DFT results

dissociation of adsorbed SiBrI3 into adsorbed SiI3 and adsorbed Br on the Si-terminated (021) surface of C49-TiSi2 (indexed with a < c < b) by optB88-vdW//rev-vdW-DF2 (remark: not checked against measurements; the surface itself rearranges; an adsorbate has partly split) => reaction energy with each species adsorbed separately -1.58 eV